Compound	Symmetry	System	Functional	γ_surf [J/m2]
Br6 Ca1 Cs2 Sr1(001) slab	P2_1/c, No. 14	-	DFT (r2SCAN)	0.21
In6 Ni3 Te1(011) slab	Fmm2, No. 42	no spin	DFT (r2SCAN)	0.59